Within r²SCAN, GaCr(BO3)2 (#148) is found to have a net magnetic moment of 0.3 μB per atom.
CsBSe3 (#14) was studied in a fit to the RPA's screening (on r2SCAN's bands), where its inverse range of the screening equals 1.17 Å⁻¹.
Fluorine replacing oxygen (F_{O}) in PbTeO3 (#76) was studied in the study of a defect in HSE06 (with r2SCAN+rVV10's lattice and size correction), where its defect's acceptor level by HSE06, above the valence-band top equals 2.13 eV, its defect's deepest level by HSE06, from the nearer band edge equals 1.67 eV and its dopant donor level below the conduction-band bottom, by HSE06 equals 1.67 eV.
Ruddlesden–Popper Ba3Zr2O7 (spin polarisation off) was studied in r2SCAN+rVV10, where its density equals 6.14 g/cm³ and its cohesive energy equals 6.76 eV/atom.